Computed values

Al_Ga (2-fold site) in CoGa5 intermetallic [I4/mcm] (1 of 20 replaced) was studied in PET-MAD-S 1.6 (machine-learned potential), where its substitution energy equals -0.26 eV.

Bi_Sn in tin germanide (SnGe11) [Cm] (1 of 4 replaced) was studied in DFT-HSE06 (remark: doubtful: it includes the strain energy of another functional's geometry), where its substitution energy equals 1.18 eV.

Al_In in CsCl-type InPd (1 of 16 replaced) was studied in DFT (LDA) (remark: doubtful: it includes the strain energy of another functional's geometry), where its substitution energy equals -0.55 eV.

Within DFT-PBEsol, Sc_Ca in calcium palladium silicide (Ca2Pd2Si) [Fdd2] (1 of 12 replaced) is found to have a substitution energy of 0.32 eV.

Within DFT-HSE06, Mo_W in zirconium tungsten cobalt silicide (ZrWCoSi2) [I-4m2] (1 of 5 replaced) (remark: doubtful: it includes the strain energy of another functional's geometry) is found to have a substitution energy of -0.43 eV.

Within DFT (LDA), Ga_Ge in copper titanium germanide (CuTiGe) [I4/mmm] (1 of 18 replaced) (remark: doubtful: it includes the strain energy of another functional's geometry) is found to have a substitution energy of 0.46 eV.

Lu_Ca in davemaoite (CaO3Si) [Pm-3m] (1 of 8 replaced) was studied in rMS-RPBEl (remark: doubtful: it includes the strain energy of another functional's geometry), where its substitution energy equals 2.65 eV.

Si_In (site 1 of 3) in In5Sn3 intermetallic [P4/mmm] (1 of 20 replaced) was studied in r2SCAN+SOC (remark: doubtful: it includes the strain energy of another functional's geometry), where its substitution energy equals 1.22 eV.